Calculated properties

HSE06 predicts that ZnHg5Te6 in P31m (remark: doubtful: it includes the strain energy of another functional's geometry) has a ΔH_mix relative to ZnTe (P63mc) and HgTe (P63mc) of 2.097 meV atom⁻¹.